Formula	Case	Theory	Remark	Density of atomic contacts across the interface between film-side Sc and electrode-side W [per nm²]	Minimum d(Sc–W) across the interface (film Sc, electrode W) [angstrom]	⟨d⟩ of Sc(film)–W(electrode) contacts [angstrom]
wurtzite-phase Al0.67Sc0.33N(0001) layer between two tungsten (110) contacts held at the same potential	8 cation planes thick, ordered alloy with zigzag chains of the rarer cation, bcc W strained to fit the film, abrupt single-domain model, with 1 N added for each outermost cation at its top interface, polarized away from the top interface, at the interface that the polarization points toward	r2SCAN+rVV10	not checked against measurements; an electrode reconstructed	18.1	2.80	3.53